crystal & symmetry & theory & reflectance (450 nm) [%] & reflectance (550 nm) [%] & reflectance (633 nm) [%] & reflectance (650 nm) [%] \\
\hline
AgAu6Sb & Fmmm & DFT (r2SCAN) & 61 & 67 & 71 & 71 \\
CoNi2Rh & I-4m2 & DFT (r2SCAN) & 68 & 68 & 69 & 69 \\
Ca12MgZn6 & Im-3 & DFT (r2SCAN) & 65 & 73 & 77 & 78 \\
La2Pt2In & P4/mbm & DFT (r2SCAN) & 43 & 46 & 48 & 48 \\
La3IrAl3Si2 & P-62m & DFT (r2SCAN) & 52 & 52 & 50 & 50 \\
TiN & P63/mmc & DFT (r2SCAN) & 38 & 61 & 63 & 62 \\
Zr2RuIr3Si4 & P-4m2 & DFT (r2SCAN) & 46 & 51 & 43 & 42 \\
Nb2W5 & R-3m & DFT (r2SCAN) & 53 & 56 & 60 & 60 \\
Zr2Fe2Al & Cmmm & DFT (r2SCAN) & 53 & 60 & 58 & 58 \\
Ba5MgAg4 & P4/mmm & DFT (r2SCAN) & 53 & 37 & 27 & 26 \\
Sr2ScIr4Ge3 & P-4m2 & DFT (r2SCAN) & 45 & 42 & 46 & 46 \\
YNi4CuSn2 & R-3m & DFT (r2SCAN) & 50 & 58 & 57 & 58 \\
V3Mn & Pm-3n & DFT (r2SCAN) & 54 & 63 & 67 & 67 \\
SrNbIr & P4/nmm & DFT (r2SCAN) & 36 & 36 & 42 & 42 \\
Mg3ZnGa3Ge2 & P-62m & DFT (r2SCAN) & 74 & 62 & 63 & 64 \\
HfZnSi & Pnma & DFT (r2SCAN) & 48 & 52 & 54 & 54 \\
Mg2CuAl3 & P63/mmc & DFT (r2SCAN) & 78 & 77 & 76 & 75 \\
Pt12Zn3Ge & P4/mmm & DFT (r2SCAN) & 60 & 66 & 66 & 64 \\
Mg2Au4ZnSn & R-3m & DFT (r2SCAN) & 79 & 80 & 77 & 77 \\
MoNi3Pt3 & P63/m & DFT (r2SCAN) & 64 & 66 & 68 & 68 \\
Nb2MoCu & P4/mmm & DFT (r2SCAN) & 56 & 56 & 59 & 61 \\
ZrAl4C4 & P-3m1 & DFT (r2SCAN) & 21 & 23 & 36 & 37 \\
RhSb2 & Pnnm & DFT (r2SCAN) & 54 & 47 & 44 & 44 \\
Ca2Ni5C3 & P4/mbm & DFT (r2SCAN) & 43 & 48 & 54 & 56 \\